When ordered Sn₀.₂₅Ge₀.₇₅Te (#156) is calculated with r2SCAN+rVV10, the ΔEf is -0.02 eV per atom.

We ran r²SCAN on Cd₃Ni₂Zr (#191) and found that its ΔEf is 0.09 eV per atom.

We ran LDA on AlIr₂Ti (#139) and found that its ΔEf is -0.96 eV per atom.

We ran AM05 on In₃RuBa (#221) and found that its ΔEf is -0.25 eV per atom.

We ran LDA on WC-type ZrSe and found that its ΔEf is -1.53 eV per atom.

We ran OFR2 on AlYAg (#194) and found that its ΔEf is -0.43 eV per atom.

When Zn₂MgSrH₇F (#38) is calculated with r²SCAN, the ΔEf is -0.48 eV per atom.

When Zn₃CuTe₄ (#215) is calculated with r²SCAN, the ΔEf is -0.41 eV per atom.